According to PBEsol, B atoms dispersed at random in the lattice interstices of cobalt (Co) (P6$_3$/mmc) (3.1 for every 100 sites of the host lattice, starting from ferromagnetic order) has a N(E$_F$) of 0.84 states/(eV atom).